Simulation summary

The point defect V_{Sr}^0 (20-fold site) in Ag2Ga7Sr3 (space group C2/m) (36-atom cell) was studied in MS0, where its density of states within about 0.4 eV of the Fermi energy equals 0.369 states/eV per atom.
Within DFT (PBEsol), the point defect Mo_{Fe} in awaruite (FeNi3) (25% Mo) is found to have a density of states within about 0.4 eV of the Fermi energy of 0.981 states/eV per atom, a spin polarization P close to the Fermi level of -46.55 %, a net spin magnetization integrated over the cell of 14.13 μ_B and a largest local spin magnetic moment μ_spin of 3.013 μ_B.
Within DFT (PBEsol), the point defect Lu_{Y} in AlB2-type yttrium diboride (1 in 8) is found to have a density of states within about 0.4 eV of the Fermi energy of 0.331 states/eV per atom.
δ-Al3FeSi2 (space group Pbcn) was studied in N12, where its density of states within about 0.4 eV of the Fermi energy equals 0.266 states/eV per atom.
PdS2 (palladium disulfide) (space group Pnnm) was studied in hybrid DFT (HSE06), where its density of states within about 0.4 eV of the Fermi energy equals 0.407 states/eV per atom.
Within rVV10, the point defect Bi_{Te} in Se4TeV (space group C2/m) (1 in 6) is found to have a density of states within about 0.4 eV of the Fermi energy of 0.537 states/eV per atom, a spin polarization P close to the Fermi level of 61.79 %, a net spin magnetization integrated over the cell of 5.759 μ_B and a largest local spin magnetic moment μ_spin of 1.274 μ_B.
As4Ca2MnPd3 (space group P-4m2) was studied in r2SCAN+rVV10, where its density of states within about 0.4 eV of the Fermi energy equals 0.353 states/eV per atom, its spin polarization P close to the Fermi level equals 1.66 % and its largest local spin magnetic moment μ_spin equals 4.042 μ_B.
Within hybrid DFT (HSE06), C2S2Ti3Zr (space group P3m1) is found to have a density of states within about 0.4 eV of the Fermi energy of 0.230 states/eV per atom.